Simulation summary

| compound | case | method | remark | activation barrier (from the adsorbed state) [eV] | transition-state energy (relative to the separated reactants) [eV] | reverse barrier (from the adsorbed products) [eV] |
|---|---|---|---|---|---|---|
| α-cristobalite SiO$_2$(101) at a hydroxyl coverage of 4.9 nm⁻² (one OH per silanol Si) | reaction Ga-O-H* + GaMe3 → Ga-O-GaMe2* + CH4 (next cycle's ligand exchange; following O-H* + GaMe3 → O-GaMe2* + CH4 and then O-GaMe2* + H2O → O-GaMe(OH)* + CH4 and then O-GaMe(OH)* + H2O → O-Ga(OH)2* + CH4; the grafted Ga is bonded to one O and one OH of the surface), 1.63 nm² cell | rev-vdW-DF2//r2SCAN+rVV10 | r2SCAN+rVV10 missed its lab check on barriers; a higher saddle may lie on the way; a lower path may exist; the starting surface has a lower form | 0.93 | 0.12 | 1.47 |